Calculated properties

Formula	Symmetry	Case	Method	Remark	r_min(Au–Al), charge state q = +1 [Å]	r_min(Au–Al), charge state q = 0 [Å]	r_min(Au–Al), charge state q = -1 [Å]
Al8SbAs7	F-43m	interstitial Au, an ordered alloy	r2SCAN	this charge state isn't settled	2.51	2.49	2.50